Formula, Space group, System, Theory, Result, measured
InPd6Ta, P4/mmm, -, PET-OMat-S (machine-learned potential), mean atomic volume 16 Å^3/atom, -
MgNb2Rh3, P4/mmm, -, DFT (PBEsol), lowest zone-center optical phonon frequency (negative if imaginary) 85.99 cm^-1, -
Ga3Hg3I3Se2Te, P31m, -, HSE06+D3, ρ_calc 6.482 g/cc; average nearest-neighbor distance 2.634 Å; length of lattice vector a 6.931 Å; cell length c 9.095 Å; mean interatomic distance between tellurium and its 3 nearest neighbouring atoms 2.693 Å; mean interatomic distance between selenium and its 3 nearest neighbouring atoms 2.508 Å, -
β-O5V2, -, +1.2% biaxial strain in the (001) plane, r²SCAN+D3(BJ), E(ε) − E(0) 2.609 meV atom⁻¹; average in-plane stress (σxx + σyy)/2 (tensile > 0) 3.013 GPa, -
alpha-GaN, -, +6.75% shear strain between [11-20] and [1-100], r2SCAN meta-GGA, "lowest zone-center optical phonon frequency (negative if imaginary) 138.6 cm^-1; lattice thermal conductivity at room temperature, averaged over x, y and z 208.1 W/m·K; lattice thermal conductivity perpendicular to the c axis at room temperature 212.1 W/m·K; κph ∥ c at room temperature 200.0 W/m·K; directionally averaged lattice thermal conductivity at room temperature without isotope scattering 283.7 W/m·K", "GaN (P63mc): thermal conductivity 2 W/(cm K) (single crystal, 1e+18 carriers per cm³, in the basal plane, 298 K, n-type, laser flash), thermal conductivity 2 W/(cm K) (single crystal, 1e+18 carriers per cm³, along c, 298 K, n-type, laser flash); unstrained GaN (hexagonal, P63mc): thermal conductivity 210 W/(m K)"
BiNa2O6Ta, R3, -, r2SCAN meta-GGA, mean atomic volume 12 Å^3/atom, -
C4SiTaV2, P3m1, at 4.5 GPa, DFT (PBEsol), mean atomic volume 11 Å^3/atom, -
Cd2S2TeZn, I-4m2, -, M06-2X, computed band gap Eg 3.7 eV, -